Calculated properties

With DFT (PBE), we obtain for ordered PbS0.25Se0.5Te0.25 in R3m, No. 160 ((0001) biaxial strain, ε = -0.5%) a hole effective mass (harmonic mean over directions) of 0.137 m0, a ΔE vs. the undeformed cell of 0.343 meV per atom and an average in-plane stress (σxx + σyy)/2 (tensile > 0) of -0.346 GPa.